Simulation summary

According to r2SCAN on r2SCAN+rVV10 geometries, a surface Si atom (bonded to 3 N, and to C of the adsorbate; 1.8 Å below the adsorbate-free surface's top heavy atom) beside reacted 3-hexyne (inserted into a surface Si-N bond) on amorphous Si3N4 with 4.3 NH2 and 4.3 NH per nm² (coverage 0.86 per nm²) (remark: one small patch, and a learned potential made the glass; the surface is metastable, as it has a lower form; other products may be lower) has a Bader charge of Si (ground state) of 2.98 e and a Bader charge of Si (with the core hole, counting its charge) of 2.60 e.